Computed values

Formula	Space group	Method	Formation energy [eV per atom]
tetragonal HgSiTe4Tl2	P4/nbm, no. 125	r²SCAN+rVV10	-0.2
AlThTaO6	Cm	r²SCAN	-3.5